Formula, Space group, Functional, Result
Cu4CoS4, #121, HSE06 hybrid DFT, calculated min. direct gap 0.39 eV
Zr4Co7Ge6, #229, r2SCAN meta-GGA, V_zz(Zr) 13.6 ×10²¹ V/m²; electric field gradient asymmetry η at the zirconium nucleus 0.01; abs(C_Q) for Zr 58.0 MHz; highest zero-field quadrupole resonance frequency of the Zr nuclei 17.4 MHz; V_zz(Ge) 5.67 ×10²¹ V/m²; electric field gradient asymmetry η at the germanium nucleus 0.00
Sc2IrPt3Si4, P-4m2, r2SCAN meta-GGA, calculated band gap with SOC 0.00 eV
cubic KNbO3, -, HSE06 hybrid DFT, calculated E_g 2.83 eV